Computed values

[DFT (r2SCAN)] Pd₂HfSn (Pmmn): Vzz at the Pd nucleus = 2.15 ×10²¹ V/m², Pd quadrupolar asymmetry parameter ηQ = 0.74, Pd quadrupolar coupling constant CQ (absolute value) = 34.3 MHz, frequency of the uppermost Pd NQR line = 9.47 MHz, Vzz at the Hf nucleus = -7.06 ×10²¹ V/m², Hf quadrupolar asymmetry parameter ηQ = 0.37